At the r2SCAN+rVV10 level, Ba3N (space group P63/mcm) shows a modulus of rigidity (G) of 6 GPa and a tensile modulus of 15 GPa. According to hybrid DFT (HSE06), orthorhombic ZnBe$_2$S$_3$ (space group Fdd2) has a calculated energy gap of 4.10 eV. According to DFT (PBEsol), monoclinic Ca$_7$Ag$_{16}$HgTe$_{16}$ (space group C2) has a crystallographic density D$_x$ of 6.74 g/cm³, an energy relative to the most stable decomposition products of 35 meV atom⁻¹ and a D(E$_F$) of 0.05 per eV per atom. According to hybrid DFT (HSE06), BaBi2O4 (space group C2/m) has a calculated lowest direct bandgap of 3.92 eV.